## Pd3Pt3GeSb2 (P-62m)
LDA results
computed electronic band gap: 0.0 eV

## L10 PdZn (P4/mmm), (101) surface, slab: large
RPBE results
hydrogen adsorption energy calculated with the RPBE functional: -0.08 eV
ΔE_ads(CO) at the RPBE level: -0.65 eV
relative adsorption energy Ead(H) − Ead(CO) at the RPBE level: 0.57 eV

## NaGdIn11Al3F24 (Cmmm)
r²SCAN results
formation enthalpy: -2.7 eV atom⁻¹

## CaY6TcSi8O28 (P1)
r²SCAN results
G: 61 GPa
modulus of elasticity: 154 GPa

## MgScTa2N4 (#164), (0001) surface plane
r²SCAN results
work function: 3.4 eV

## BeZnAl2As2Te2 (#113)
r²SCAN results
formation enthalpy: -0.5 eV atom⁻¹

## Rb12Na5MoBi5Cl (#38)
r2SCAN+rVV10 results
density: 3.69 g/cc
energy above the convex hull of competing phases: 232 meV atom⁻¹
crystal binding energy relative to isolated atoms: 1.86 eV atom⁻¹

## Mo4PdHg (#51)
r²SCAN results
formation enthalpy: 0.1 eV atom⁻¹

## Li2Ga2TiGeO8 (#17), H_i
r2SCAN, against HSE06's band edges results
EC − ED: 1.00 eV
deepest defect level measured from the nearest band edge: 1.00 eV
defect formation energy of the +1 hydrogen interstitial at the valence band edge with respect to gaseous H2: -2.13 eV

## LuCuTeSe (#156)
r²SCAN results
formation enthalpy: -1.2 eV atom⁻¹

## Ti2Ni3Pd3 (P3m1)
r²SCAN results
density: 9.30 g/cc
crystal binding energy relative to isolated atoms: 4.96 eV atom⁻¹
electronic density of states at the Fermi level N(EF): 0.235 per eV per atom

## Cs2Na10Pt13Cu10 (#12)
r²SCAN results
surface energy for the energetically favored orientation and termination: 0.03 J/m^2
work function Φ for the most stable facet and termination: 1.06 eV